With PBEsol, we obtain for CInTi2 MAX phase a density of electronic states g(E) within roughly 0.2 eV on either side of the Fermi level of 0.303 states/eV per atom.
Calculations on OsO2 (P42/mnm) (-4.5% biaxial strain in the (110) plane) with PBEsol yield a density of electronic states g(E) within roughly 0.2 eV on either side of the Fermi level of 0.623 states/eV per atom, a direction-averaged ωp of 3.863 eV, an orientation-averaged ρλ product of 10.94 10⁻¹⁶ Ω m², a strain energy of 120.0 meV per atom and a mean in-plane stress (negative in compression) of -43.63 GPa.
With TPSS, we obtain for rock-salt tantalum carbide (Fm-3m, #225) (at 7.5 GPa) a density of electronic states g(E) within roughly 0.2 eV on either side of the Fermi level of 0.306 states/eV per atom and a mean magnitude of the group velocity on the Fermi surface of 9.745 10⁵ m/s.
Calculations on hcp zinc (P63/mmc, #194) (under uniaxial strain of +1.2% in the [11-20] direction) with r2SCAN yield a density of electronic states g(E) within roughly 0.2 eV on either side of the Fermi level of 0.189 states/eV per atom, a mean magnitude of the group velocity on the Fermi surface of 14.12 10⁵ m/s, a direction-averaged ωp of 9.174 eV and an orientation-averaged ρλ product of 9.565 10⁻¹⁶ Ω m². Experimentally, unstrained Zn (P63/mmc) has a plasma energy of 10 eV.
Calculations on Nb2MoCN2 (P-6m2) with PBE yield a density of electronic states g(E) within roughly 0.2 eV on either side of the Fermi level of 0.320 states/eV per atom.
With PBEsol, we obtain for C54-titanium disilicide (at 2 GPa) a density of electronic states g(E) within roughly 0.2 eV on either side of the Fermi level of 0.360 states/eV per atom, a direction-averaged ωp of 5.189 eV and an orientation-averaged ρλ product of 12.06 10⁻¹⁶ Ω m². When TiSi2 (Fddd) at ambient pressure is measured, the plasma energy is 4.2 eV (optical).
With r2SCAN, we obtain for rock-salt lanthanum antimonide (Fm-3m, #225) a density of electronic states g(E) within roughly 0.2 eV on either side of the Fermi level of 0.071 states/eV per atom, a Hill-averaged shear modulus GH of 32.76 GPa, a modulus of elasticity (Hill average) of 82.08 GPa, a c11 of 132.2 GPa, a c12 of 16.94 GPa and a c44 of 22.01 GPa.
Calculations on Ta3Sn (Pm-3n) with PBE yield a density of electronic states g(E) within roughly 0.2 eV on either side of the Fermi level of 1.119 states/eV per atom.
With r2SCAN, we obtain for B2 AgSc (Pm-3m, #221) a density of electronic states g(E) within roughly 0.2 eV on either side of the Fermi level of 0.709 states/eV per atom, a direction-averaged ωp of 5.388 eV and an orientation-averaged ρλ product of 9.857 10⁻¹⁶ Ω m².
With r2SCAN, we obtain for Al2Li3 (R-3m, #166) a density of electronic states g(E) within roughly 0.2 eV on either side of the Fermi level of 0.182 states/eV per atom.
With PBEsol, we obtain for N4NbTi3 (Cmmm, #65) a density of electronic states g(E) within roughly 0.2 eV on either side of the Fermi level of 0.419 states/eV per atom, a Hill-averaged shear modulus GH of 194.3 GPa, a modulus of elasticity (Hill average) of 481.9 GPa, a Voigt-Reuss-Hill Poisson ratio ν_VRH of 0.240, a longitudinal acoustic velocity (polycrystalline average) of 9.481 km/s and a polycrystalline transverse sound velocity of 5.547 km/s.
Calculations on AlB2-type vanadium diboride (P6/mmm, #191) (at 5 GPa) with PBEsol yield a density of electronic states g(E) within roughly 0.2 eV on either side of the Fermi level of 0.381 states/eV per atom, a mean magnitude of the group velocity on the Fermi surface of 5.175 10⁵ m/s, a Hill-averaged shear modulus GH of 267.8 GPa, a modulus of elasticity (Hill average) of 627.7 GPa, a c11 of 744.0 GPa and a c12 of 135.8 GPa. Experimentally, VB2 (P6/mmm) at ambient pressure has a Young's modulus of 510 GPa.